Relaxed structures from a DFT study of Ti on Zr's site next to interstitial F in ZrO2 (P21/c)

They can include metastable forms and reference structures, such as a clean host or a free molecule. Learned potentials proposed many of the starting structures, and made any amorphous part.

A periodic cell (FO192TiZr95, charge -1), relaxed in r2SCAN:
289
Lattice="12.0494 0 -10.5175 -14.5882 -5.2251 -5.2588 -8.5635 10.4501 -10.5175" pbc="T T T"
Zr -10.022 5.389 -24.746
O -8.728 3.895 -23.981
O -6.606 6.627 -23.823
O -11.345 3.879 -23.533
O -9.289 6.053 -22.854
O -4.287 6.119 -22.858
Zr -12.875 5.002 -22.57
Ti -7.85 4.825 -22.48
Zr -5.537 7.577 -22.162
O -8.988 3.664 -21.606
O -7.077 1.278 -21.154
O -7.082 6.41 -21.19
O -1.904 6.499 -21.153
O -6.621 3.924 -20.911
O -11.748 3.96 -20.905
O -1.439 9.177 -20.919
O -9.867 6.918 -20.252
O -9.862 1.714 -20.242
O -4.751 1.749 -20.226
O -4.758 6.953 -20.228
O 0.431 6.966 -20.224
Zr -13.32 2.842 -19.933
Zr -8.153 2.834 -19.86
Zr -3.017 2.841 -19.935
Zr -3.028 8.056 -19.948
Zr 2.169 8.072 -19.936
Zr -5.917 0.221 -19.515
Zr -16.25 5.444 -19.495
Zr -11.072 5.435 -19.5
Zr -5.943 5.439 -19.534
Zr -0.769 5.457 -19.513
O -14.513 4.34 -19.21
O -4.204 4.352 -19.223
O 0.946 9.566 -19.226
O -9.388 4.298 -19.115
O -7.488 1.327 -18.499
O -2.348 1.353 -18.527
O -12.643 6.564 -18.536
O -7.505 6.556 -18.533
O -2.353 6.571 -18.526
O 2.825 6.573 -18.533
O -7.013 -1.347 -18.286
O -17.335 3.896 -18.27
O -12.182 3.881 -18.278
O -7.019 3.877 -18.269
O -1.87 3.891 -18.293
O -1.874 9.109 -18.287
O -10.308 0.895 -17.597
O -5.166 0.871 -17.589
O -0.023 0.877 -17.583
O -15.463 6.121 -17.606
O -10.319 6.119 -17.589
O -5.182 6.098 -17.589
O -0.015 6.115 -17.599
O 5.172 6.165 -17.62
Zr -8.59 -0.228 -17.294
Zr -3.441 -0.216 -17.301
Zr -13.757 5.002 -17.3
Zr -8.604 4.999 -17.277
Zr -3.45 5.013 -17.304
Zr 1.717 5.021 -17.311
Zr -18.965 5.006 -17.245
Zr -11.514 2.393 -16.873
Zr -6.349 2.382 -16.863
Zr -1.203 2.407 -16.884
Zr -11.514 7.62 -16.881
Zr -6.357 7.615 -16.88
Zr -1.216 7.622 -16.878
Zr 3.968 7.64 -16.892
O -4.612 -1.751 -16.597
O -14.945 3.497 -16.582
O -4.624 3.481 -16.595
O 0.528 3.502 -16.598
O -4.633 8.707 -16.583
O 0.509 8.73 -16.585
O -9.797 3.497 -16.549
O -2.765 -3.971 -15.914
O -13.085 1.27 -15.897
O -7.929 1.257 -15.88
O -2.775 1.28 -15.899
O 2.371 1.29 -15.894
O -13.082 6.497 -15.898
O -7.929 6.494 -15.895
O -2.791 6.502 -15.888
O 2.397 6.521 -15.919
O -7.448 -1.281 -15.656
O -2.311 -1.244 -15.67
O -7.456 3.941 -15.652
O -12.612 3.958 -15.653
O -2.3 3.967 -15.663
O 2.852 3.976 -15.661
O -7.457 9.188 -15.67
O -17.728 3.932 -15.625
O -2.311 9.181 -15.65
F -20.028 5.021 -15.309
O -5.581 -3.504 -14.966
O -15.902 1.726 -14.965
O -10.761 1.724 -14.956
O -5.595 1.727 -14.956
O 4.706 1.744 -14.97
O -0.462 1.768 -14.956
O -15.885 6.954 -14.964
O -10.754 6.96 -14.964
O -0.449 6.956 -14.973
O -0.566 -3.306 -14.869
O -5.624 6.981 -14.93
Zr -9.032 -2.398 -14.669
Zr -3.831 -2.434 -14.679
Zr 1.276 -2.38 -14.667
Zr -14.2 2.845 -14.671
Zr -9.033 2.818 -14.659
Zr -3.863 2.83 -14.675
Zr 1.276 2.849 -14.674
Zr 6.436 2.835 -14.67
Zr -19.406 2.901 -14.685
Zr -9.028 8.062 -14.679
Zr -3.898 8.079 -14.641
Zr -1.629 0.227 -14.255
Zr -6.786 5.423 -14.255
Zr 3.523 5.457 -14.254
Zr -11.954 0.218 -14.246
Zr -6.774 0.199 -14.244
Zr 3.51 0.23 -14.249
Zr -11.943 5.447 -14.249
Zr -17.138 5.472 -14.241
Zr -1.649 5.458 -14.247
O -10.223 -0.882 -13.956
O -5.045 -0.905 -13.967
O 0.127 -0.804 -13.986
O -10.222 4.341 -13.952
O -5.044 4.351 -13.986
O 0.086 4.363 -13.964
O -5.053 9.637 -13.986
O -15.398 4.335 -13.941
O 5.24 4.34 -13.947
O -3.098 -3.931 -13.277
O -13.525 1.348 -13.264
O -8.361 1.322 -13.257
O -3.214 1.336 -13.265
O 7.097 1.345 -13.265
O 1.94 1.365 -13.261
O -13.514 6.57 -13.263
O -8.371 6.564 -13.278
O -3.229 6.569 -13.255
O 1.943 6.572 -13.274
O -7.89 -1.354 -13.031
O -2.718 -1.371 -13.04
O -13.053 -1.341 -13.03
O 2.419 -1.317 -13.027
O -13.047 3.885 -13.028
O -7.899 3.855 -13.034
O -2.733 3.876 -13.029
O 2.416 3.894 -13.027
O -18.323 3.988 -12.972
O -7.88 9.107 -13.043
O -6.027 -4.328 -12.355
O -16.366 0.89 -12.328
O -11.197 0.876 -12.326
O -6.032 0.851 -12.332
O -0.897 0.868 -12.323
O 4.27 0.893 -12.333
O 9.428 0.869 -12.336
O -6.104 5.966 -12.322
O -11.187 6.104 -12.333
O -0.892 6.115 -12.337
Zr -4.294 -0.246 -12.054
Zr -14.627 5.011 -12.051
Zr -14.637 -0.207 -12.049
Zr -9.466 -0.224 -12.043
Zr 0.844 -0.212 -12.048
Zr 5.98 -0.232 -12.04
Zr -9.461 5 -12.043
Zr -4.314 4.999 -12.037
Zr 0.828 5.014 -12.047
Zr -7.206 7.585 -11.669
Zr -2.03 -2.876 -11.649
Zr -7.231 -2.841 -11.618
Zr -17.567 2.43 -11.629
Zr -12.386 2.397 -11.62
Zr -7.22 2.375 -11.623
Zr -2.082 2.389 -11.618
Zr 3.073 2.4 -11.619
Zr 8.245 2.383 -11.619
Zr -12.37 7.62 -11.617
Zr -2.109 7.63 -11.606
O -5.364 8.44 -11.564
O -0.332 -1.757 -11.362
O -10.653 -1.742 -11.338
O -5.501 -1.739 -11.33
O 4.784 -1.738 -11.333
O -5.478 3.446 -11.345
O -15.83 3.505 -11.33
O -10.655 3.49 -11.329
O -0.349 3.486 -11.336
O 4.8 3.496 -11.319
O -10.63 8.721 -11.328
O -3.637 -3.957 -10.658
O -8.812 -3.957 -10.632
O -3.647 1.245 -10.634
O -13.965 1.278 -10.638
O -8.806 1.265 -10.631
O 1.504 1.265 -10.636
O 6.661 1.265 -10.631
O -8.81 6.482 -10.64
O -3.645 6.463 -10.621
O -13.486 -1.258 -10.404
O -8.326 -1.271 -10.401
O -3.148 -1.297 -10.419
O 1.972 -1.287 -10.402
O -8.317 3.948 -10.404
O -3.171 3.94 -10.395
O -13.489 3.962 -10.403
O 1.975 3.957 -10.398
O -8.257 9.162 -10.394
O -6.467 6.94 -9.764
O -11.65 -3.457 -9.702
O -6.472 -3.504 -9.714
O -11.636 1.749 -9.698
O -6.477 1.733 -9.702
O -1.323 1.732 -9.702
O 3.828 1.73 -9.7
Zr -15.056 -2.39 -9.42
Zr -9.907 -2.391 -9.409
Zr -4.743 -2.401 -9.429
Zr 0.414 -2.423 -9.435
Zr -9.899 2.838 -9.414
Zr -4.748 2.829 -9.415
Zr 0.395 2.839 -9.413
Zr -12.821 0.227 -8.993
Zr -7.665 0.217 -8.99
Zr -2.506 0.205 -9.003
Zr 2.635 0.212 -8.995
Zr 7.793 0.218 -8.995
Zr -7.66 5.456 -9.011
Zr -2.527 5.466 -8.994
O -16.239 -0.868 -8.711
O -11.084 -0.856 -8.711
O -5.936 -0.883 -8.705
O -0.779 -0.9 -8.719
O 4.36 -0.882 -8.697
O -11.087 4.358 -8.706
O -5.933 4.356 -8.709
O -0.791 4.356 -8.705
O -9.251 -3.875 -8.004
O -4.079 1.348 -8.011
O 1.063 1.342 -8.014
O 6.213 1.338 -8
O -9.238 1.353 -8.003
O -4.083 6.636 -8.022
O 1.546 -1.356 -7.777
O -13.915 -1.335 -7.774
O -8.761 -1.333 -7.774
O -3.607 -1.345 -7.782
O -8.755 3.893 -7.773
O -3.614 3.897 -7.767
O -12.1 -4.338 -7.08
O -6.905 0.89 -7.079
O -1.758 0.869 -7.084
O 3.382 0.869 -7.07
Zr -10.337 -0.213 -6.782
Zr -5.181 -0.218 -6.788
Zr -0.029 -0.227 -6.797
Zr 5.114 -0.225 -6.779
Zr -5.182 5.02 -6.788
Zr -13.263 -2.809 -6.355
Zr -8.092 -2.826 -6.369
Zr -8.097 2.401 -6.363
Zr -2.945 2.392 -6.37
Zr 2.202 2.399 -6.368
O -11.509 -1.751 -6.098
O -6.362 -1.717 -6.064
O -1.22 -1.733 -6.076
O -6.378 3.521 -6.07
O -1.222 3.489 -6.082
O -9.612 -3.906 -5.401
O -4.525 1.275 -5.382
O 0.625 1.273 -5.39
O -4.034 -1.263 -5.144
O -9.192 -1.239 -5.145
O -4.042 3.961 -5.143
O -2.198 1.741 -4.452
Zr -5.621 -2.391 -4.154
Zr -3.378 0.219 -3.73
Zr 1.765 0.233 -3.746
O -6.808 -0.869 -3.441
O -1.649 -0.875 -3.447
O 0.181 1.353 -2.762
O -4.477 -1.343 -2.508
Zr -0.877 -0.215 -1.523

A periodic cell (FO192TiZr95, charge -2, net moment 1 μB), relaxed in r2SCAN:
289
Lattice="12.0494 0 -10.5175 -14.5882 -5.2251 -5.2588 -8.5635 10.4501 -10.5175" pbc="T T T"
Zr -10.009 5.358 -24.729
O -8.825 3.794 -24.019
O -6.621 6.611 -23.792
O -11.38 3.888 -23.538
O -9.333 6.085 -22.874
O -4.293 6.109 -22.852
Zr -12.878 5.009 -22.572
Ti -7.784 4.942 -22.515
Zr -5.53 7.581 -22.146
O -8.959 3.61 -21.614
O -7.065 1.272 -21.154
O -1.905 6.497 -21.153
O -7.066 6.478 -21.131
O -6.532 3.918 -20.89
O -11.743 3.973 -20.91
O -1.438 9.179 -20.921
O -9.853 1.708 -20.231
O -4.732 1.735 -20.225
O -9.873 6.934 -20.242
O -4.733 6.95 -20.222
O 0.425 6.964 -20.226
Zr -13.303 2.84 -19.947
Zr -3.017 2.838 -19.938
Zr -8.147 2.864 -19.897
Zr -3.021 8.056 -19.943
Zr 2.162 8.068 -19.932
Zr -5.917 0.229 -19.518
Zr -16.246 5.441 -19.492
Zr -11.067 5.441 -19.504
Zr -5.938 5.439 -19.528
Zr -0.765 5.453 -19.511
O -14.51 4.338 -19.212
O -4.186 4.357 -19.22
O 0.927 9.562 -19.229
O -9.385 4.317 -19.117
O 2.833 6.569 -18.552
O -7.482 1.33 -18.501
O -2.341 1.351 -18.526
O -12.645 6.564 -18.534
O -7.505 6.561 -18.511
O -2.344 6.572 -18.522
O -7.012 -1.349 -18.286
O -17.337 3.893 -18.273
O -12.178 3.879 -18.283
O -7.017 3.887 -18.267
O -1.859 3.89 -18.289
O -1.877 9.111 -18.285
O -10.31 0.892 -17.594
O -5.162 0.873 -17.59
O -0.019 0.875 -17.581
O -15.463 6.117 -17.603
O -10.324 6.118 -17.581
O -5.173 6.1 -17.583
O -0.006 6.119 -17.6
O 5.166 6.126 -17.618
Zr -8.587 -0.223 -17.302
Zr -3.441 -0.217 -17.301
Zr -13.755 4.995 -17.304
Zr -8.604 5.001 -17.278
Zr -3.444 5.011 -17.304
Zr 1.737 5.041 -17.308
Zr -18.963 4.998 -17.231
Zr -11.513 2.391 -16.877
Zr -6.354 2.384 -16.873
Zr -1.193 2.41 -16.883
Zr -11.517 7.618 -16.879
Zr -6.358 7.613 -16.878
Zr -1.21 7.623 -16.877
Zr 4.05 7.687 -16.908
O -4.614 -1.751 -16.599
O -14.943 3.493 -16.585
O -9.797 3.494 -16.551
O -4.622 3.48 -16.599
O 0.536 3.509 -16.598
O -4.635 8.713 -16.581
O 0.504 8.736 -16.583
O -2.776 -3.972 -15.92
O -13.085 1.271 -15.898
O -7.93 1.26 -15.882
O -2.77 1.28 -15.9
O 2.371 1.288 -15.894
O -13.085 6.494 -15.897
O -7.931 6.494 -15.888
O -2.787 6.503 -15.887
O 2.408 6.531 -15.921
O -7.449 -1.277 -15.658
O -2.312 -1.244 -15.669
O -7.456 3.939 -15.653
O -12.611 3.957 -15.656
O -2.298 3.968 -15.662
O 2.858 3.977 -15.661
O -7.457 9.186 -15.668
O -17.731 3.932 -15.644
O -2.311 9.182 -15.65
F -19.991 5.039 -15.245
O -5.589 -3.499 -14.967
O -15.903 1.728 -14.964
O -10.761 1.723 -14.955
O -5.594 1.725 -14.962
O 4.704 1.738 -14.966
O -0.457 1.768 -14.956
O -15.891 6.953 -14.957
O -10.759 6.96 -14.96
O -0.443 6.954 -14.975
O -0.569 -3.312 -14.878
O -5.62 6.977 -14.937
Zr -9.032 -2.394 -14.672
Zr -3.83 -2.441 -14.677
Zr 1.268 -2.392 -14.661
Zr -14.201 2.845 -14.673
Zr -9.032 2.817 -14.662
Zr -3.864 2.829 -14.68
Zr 6.434 2.836 -14.669
Zr -19.442 2.906 -14.659
Zr 1.28 2.853 -14.676
Zr -9.03 8.06 -14.677
Zr -3.895 8.079 -14.644
Zr -1.628 0.227 -14.256
Zr -6.786 5.424 -14.258
Zr 3.529 5.47 -14.266
Zr -11.956 0.219 -14.246
Zr -6.772 0.2 -14.246
Zr 3.506 0.226 -14.247
Zr -17.15 5.449 -14.235
Zr -11.947 5.445 -14.25
Zr -1.646 5.462 -14.247
O -10.226 -0.883 -13.954
O -5.047 -0.907 -13.966
O 0.126 -0.807 -13.984
O -15.389 4.345 -13.951
O -10.224 4.339 -13.955
O -5.046 4.346 -13.989
O 0.085 4.361 -13.964
O -5.058 9.625 -13.973
O 5.241 4.337 -13.947
O -3.134 -3.927 -13.28
O -13.525 1.347 -13.265
O -8.362 1.322 -13.258
O -3.214 1.337 -13.268
O 7.094 1.343 -13.264
O 1.94 1.364 -13.262
O -13.515 6.569 -13.263
O -8.375 6.558 -13.278
O -3.23 6.57 -13.259
O 1.944 6.571 -13.276
O -7.891 -1.352 -13.03
O -2.717 -1.366 -13.04
O -13.054 -1.34 -13.028
O 2.416 -1.324 -13.024
O -18.277 3.945 -13.021
O -13.045 3.883 -13.03
O -7.899 3.855 -13.035
O -2.734 3.877 -13.029
O 2.413 3.892 -13.028
O -7.886 9.102 -13.045
O -6.037 -4.326 -12.355
O -16.366 0.89 -12.333
O -11.198 0.875 -12.326
O -6.03 0.856 -12.337
O -0.896 0.872 -12.325
O 4.267 0.89 -12.33
O 9.423 0.866 -12.334
O -6.093 5.981 -12.344
O -11.193 6.098 -12.333
O -0.892 6.114 -12.338
Zr -4.295 -0.246 -12.054
Zr -14.646 -0.205 -12.05
Zr -9.469 -0.226 -12.042
Zr 0.844 -0.212 -12.044
Zr 5.98 -0.231 -12.04
Zr -14.63 5.008 -12.049
Zr -9.466 4.994 -12.044
Zr -4.315 4.999 -12.038
Zr 0.83 5.016 -12.05
Zr -2.032 -2.878 -11.657
Zr -7.219 7.573 -11.663
Zr -7.234 -2.84 -11.617
Zr -17.58 2.443 -11.636
Zr -12.39 2.396 -11.62
Zr -7.223 2.373 -11.623
Zr -2.082 2.391 -11.619
Zr 3.073 2.403 -11.622
Zr 8.245 2.385 -11.62
Zr -12.374 7.618 -11.617
Zr -2.115 7.63 -11.603
O -5.398 8.465 -11.53
O -0.333 -1.747 -11.355
O -10.656 -1.742 -11.332
O -5.506 -1.735 -11.328
O 4.788 -1.735 -11.33
O -15.808 3.489 -11.339
O -10.657 3.483 -11.329
O -5.487 3.454 -11.343
O -0.35 3.489 -11.335
O 4.801 3.498 -11.321
O -10.641 8.719 -11.332
O -3.641 -3.948 -10.656
O -8.814 -3.957 -10.628
O -3.646 1.248 -10.639
O -13.959 1.272 -10.638
O -8.808 1.26 -10.632
O 1.501 1.274 -10.636
O 6.656 1.268 -10.632
O -8.822 6.473 -10.648
O -3.64 6.456 -10.63
O -13.487 -1.262 -10.401
O -8.329 -1.274 -10.398
O -3.158 -1.286 -10.415
O 1.979 -1.267 -10.399
O -8.321 3.938 -10.405
O -3.174 3.936 -10.395
O -13.48 3.959 -10.402
O 1.975 3.96 -10.397
O -8.274 9.149 -10.403
O -6.456 6.872 -9.794
O -11.65 -3.463 -9.694
O -6.473 -3.504 -9.713
O -11.636 1.744 -9.695
O -6.474 1.719 -9.71
O -1.324 1.735 -9.702
O 3.827 1.736 -9.7
Zr -15.057 -2.391 -9.416
Zr -9.907 -2.396 -9.403
Zr -4.742 -2.402 -9.429
Zr 0.422 -2.423 -9.431
Zr -9.903 2.835 -9.409
Zr -4.747 2.825 -9.415
Zr 0.395 2.842 -9.413
Zr -12.821 0.223 -8.991
Zr -7.666 0.214 -8.989
Zr -2.505 0.205 -9.002
Zr 2.636 0.219 -8.994
Zr 7.79 0.22 -8.995
Zr -7.662 5.443 -9.011
Zr -2.533 5.469 -8.994
O -16.239 -0.873 -8.708
O -11.084 -0.862 -8.706
O -5.939 -0.889 -8.7
O -0.78 -0.888 -8.714
O 4.36 -0.878 -8.696
O -5.939 4.324 -8.697
O -11.081 4.361 -8.708
O -0.792 4.356 -8.706
O -9.252 -3.879 -7.997
O -9.238 1.346 -8.003
O -4.082 1.342 -8.01
O 1.061 1.345 -8.012
O 6.205 1.342 -8
O -4.099 6.609 -8.02
O 1.548 -1.352 -7.775
O -13.913 -1.338 -7.771
O -8.761 -1.338 -7.77
O -3.607 -1.347 -7.779
O -8.759 3.882 -7.77
O -3.608 3.888 -7.769
O -12.104 -4.352 -7.064
O -6.905 0.886 -7.079
O -1.76 0.87 -7.079
O 3.381 0.873 -7.066
Zr -10.336 -0.219 -6.778
Zr -5.181 -0.222 -6.787
Zr -0.032 -0.227 -6.796
Zr 5.113 -0.223 -6.779
Zr -5.178 5.015 -6.789
Zr -8.092 -2.832 -6.361
Zr -8.096 2.399 -6.361
Zr -2.948 2.39 -6.367
Zr 2.198 2.399 -6.364
Zr -13.265 -2.818 -6.347
O -11.509 -1.755 -6.093
O -6.365 -1.72 -6.061
O -1.221 -1.735 -6.074
O -6.374 3.507 -6.064
O -1.222 3.486 -6.08
O -9.612 -3.905 -5.391
O -4.525 1.27 -5.38
O 0.625 1.27 -5.387
O -4.036 -1.266 -5.142
O -9.196 -1.243 -5.14
O -4.04 3.957 -5.141
O -2.199 1.738 -4.449
Zr -5.628 -2.395 -4.152
Zr -3.38 0.217 -3.729
Zr 1.765 0.227 -3.739
O -6.811 -0.87 -3.439
O -1.652 -0.877 -3.448
O 0.183 1.348 -2.762
O -4.481 -1.345 -2.509
Zr -0.88 -0.221 -1.52
